Calculated properties

SrAg$_{3}$GaSe$_{4}$ [Pca2$_{1}$] by r²SCAN => mean atomic volume 26 Å³ per atom
BiMoSbSe$_{5}$ [P1] by r2SCAN+rVV10 => mean atomic volume 28 Å³ per atom
Cr$_{5}$C$_{2}$Se [P2$_{1}$] by r²SCAN (remark: the magnetic order is undecided) => net magnetization 0.0 μB/atom
beta-SrCN$_{2}$ by r²SCAN => bulk modulus 62 GPa
HgAs$_{2}$S$_{4}$ [P2$_{1}$/c] by r²SCAN => mean atomic volume 26 Å³ per atom
Ge$_{2}$Si$_{3}$Se$_{5}$ [Immm] by r2SCAN+rVV10 => calculated density 4.30 g/cc, E$_{compound}$ − E$_{competing}$ phases 278 meV/atom, cohesive energy per atom 3.71 eV/atom, N(E$_{F}$) 0.12 per eV per atom
(321)-oriented Y$_{4}$MgIrSi$_{2}$ surface [I4/mcm] by r²SCAN => E$_{surf}$ 1.1 J m-2
Mg$_{2}$Fe$_{2}$Se$_{5}$ [C2/m] by r2SCAN+rVV10 => ΔE$_{f}$ -0.8 eV/atom
FeSi [P21/c] by r²SCAN => bulk modulus 192 GPa [experimental value: FeSi (bcc-type cubic): bulk modulus = 225 GPa (300 K)]
Lu$_{3}$SnB [Pm-3m] by r²SCAN => shear modulus 66.1 GPa, Young modulus 154 GPa
Ir2P [Fm-3m] by the RPA on the rivals' mixture (on r2SCAN's orbitals) => RPA energy with respect to decomposition products 50 meV/atom
Ni$_{2}$O(AsO$_{4}$) [C2/c] by r2SCAN+U => calculated density 5.10 g/cc, E$_{compound}$ − E$_{competing}$ phases 74 meV/atom, N(E$_{F}$) 0.07 per eV per atom
MnCu$_{3}$Al$_{4}$ [R-3m] by r²SCAN => shear modulus 63 GPa, Young modulus 158 GPa
FeOsO$_{4}$ [P-42$_{1}$m] by r²SCAN => ΔE$_{f}$ -1.4 eV/atom
NiPd$_{5}$ [C2/m] by r²SCAN => maximum magnetic moment on an individual atom 1.26 μ_B, μ$_{0M}$ 0.35 T, Fermi-level spin polarization magnitude 64 %, energy by which FM order is favored over the best competing order 54 meV per magnetic atom
MoMnC [P4/mmm] by r²SCAN => bulk modulus 213 GPa
W$_{3}$SiN$_{6}$ [P-62m] by r²SCAN => mean atomic volume 11 Å³ per atom
MnRhO2(SeO3) [P212121] by r2SCAN+U+rVV10 => calculated energy band gap 0.6 eV
LaMgTiN$_{3}$ [Pnma] by r²SCAN => mean atomic volume 15 Å³ per atom
Li$_{4}$Mn$_{8}$Fe$_{3}$AlO$_{16}$ [Pmmm] by r2SCAN+U (remark: the magnetic order is undecided) => maximum magnetic moment on an individual atom 4.03 μ_B, μ$_{0M}$ 0.11 T, Fermi-level spin polarization magnitude 1 %, energy by which FM order is favored over the best competing order -46 meV per magnetic atom
(11-20)-oriented Cr$_{2}$TeSe surface [P-6m2] by r²SCAN => WF 4.4 eV
PtSiSb$_{2}$ [P3$_{1}$] by r2SCAN+rVV10 => calculated density 8.41 g/cc, E$_{compound}$ − E$_{competing}$ phases 68 meV/atom, cohesive energy per atom 4.46 eV/atom, N(E$_{F}$) 0.01 per eV per atom
Ga2AlSbTe6 [P-1] by r2SCAN+rVV10 => net magnetization 0.0 μB/atom
YMo4Fe8 [I4/mmm] by r²SCAN => maximum magnetic moment on an individual atom 2.80 μ_B, μ$_{0M}$ 1.13 T, Fermi-level spin polarization magnitude 8 %, energy by which FM order is favored over the best competing order 110 meV per magnetic atom
(001)-oriented Tl$_{2}$Cd$_{3}$Te$_{4}$ surface [Ibam] by r2SCAN+rVV10 (remark: may be polar) => E$_{surf}$ 0.5 J m-2
MnFe$_{2}$Pd [P4/mmm] by r²SCAN => calculated density 8.45 g/cc, E$_{compound}$ − E$_{competing}$ phases 176 meV/atom, cohesive energy per atom 4.26 eV/atom, N(E$_{F}$) 0.42 per eV per atom
GeS2 [I-42d], start: r²SCAN by G0W0 from r2SCAN => min. E$_{g}$^dir (G0W0, r2SCAN start) 5.00 eV, G₀W₀/r²SCAN gap difference E$_{g}$(direct) − E$_{g}$(fundamental) 0.00 eV
SrSnTc2O6 [R3] by HSE => net magnetization 0.0 μB/atom
MAX-phase Ti$_{2}$AlN by r²SCAN => mean atomic volume 13 Å³ per atom
NiAl$_{2}$ [P-62m] by r²SCAN => mean atomic volume 13 Å³ per atom
Pd6Sn2Ge [P-62m] by r²SCAN => energy released in the reaction with solid sulfur 0.43 eV per S atom, first-step mass gain due to S uptake 13.5 %
Al2B [P-3m1] by r²SCAN => calculated density 2.85 g/cc, E$_{compound}$ − E$_{competing}$ phases 50 meV/atom, cohesive energy per atom 4.44 eV/atom, N(E$_{F}$) 0.24 per eV per atom